3C-SiC [F-43m], interstitial Co, charge +1, 2 unpaired electrons by HSE06 (partly with r2SCAN force constants) + T-matrix (remark: not checked against measurements; the defect's scattering is probably a little low; a charged defect's resonance can depend on the cell's size; leaves out scattering by the defect's spin or reorientation; from a small supercell, whose images affect the defect strongly) => lowest resonant phonon-scattering frequency, sharp or broad, from the scattering phase shifts 4.4 THz